HSE06 predicts that an O vacancy near the interface of amorphous Al2O3 on ZnO(11-20) (3.8 Å into the ZnO from interface 1, at a site bonded to 4 Zn, Fermi level at the VBM of ZnO, against O2 molecules) (remark: one site in one model; not checked against measurements) has an E^f (q = +2) of 0.54 eV, an E^f (q = +1) of 2.59 eV and an E^f (q = 0) of 3.98 eV. r2SCAN+rVV10//rev-vdW-DF2 predicts that CCCHCHO adsorbed on the Ir(100) surface (remark: the same calculation in rev-vdW-DF2 missed its lab check) has a reaction energy to form it from the gases CH₄, H₂O and H₂ of 4.56 eV. HSE06 predicts that C on Si's site near the interface of SiO2 on the polar faces of 4H-SiC (4.9 Å into the amorphous SiO2 from interface 1, the Si face, (0001), of 4H-SiC against SiO2, at a site bonded to 4 O, Fermi level at the VBM of 4H-SiC, against graphite and Si) (remark: one site in one model; not checked against measurements) has an E^f (q = 0) of 6.89 eV. RPBE//rev-vdW-DF2 predicts that c-C5H5 on the Pt(111) slab (remark: the same calculation in rev-vdW-DF2 missed its lab check) has a ΔEf [CH₄(g)/H₂(g) reference] of 5.93 eV.